PBE predicts that Si$_{2}$GeO$_{6}$ in C222, #21 (remark: doubtful: it includes the strain energy of another functional's geometry) has an energy of mixing from SiO2 and GeO2 in the P6222 structure of 5.526 meV/atom.